Computed values

Crystal  Method  ΔH_rxn at 298 K [kJ mol⁻¹]
the gas-phase protolysis AlH(CH3)2 + HBr → Al(CH3)2Br + H2  CCSD(T)//ωB97X-D3(BJ)  -160.3